Simulation summary

Within DD-PBE0 on HSE06 geometries, an interstitial Hf atom in diamond cubic elemental silicon (Fd-3m) (charge 0, spin 1, about C3v symmetry, nucleus: Si with 4 Si at 2.31 to 2.46 Å and 1 Hf at 2.52 Å, 2.52 Å from the atom with the most spin, mean of 3 alike) (remark: the ground state is unsure; sensitive to the k-mesh; the isotropic part lacks core polarization) is found to have an isotropic ²⁹Si hyperfine parameter A_iso of -15.0 MHz and an axial component b of the ²⁹Si hyperfine tensor (A∥ = a + 2b) of -0.79 MHz.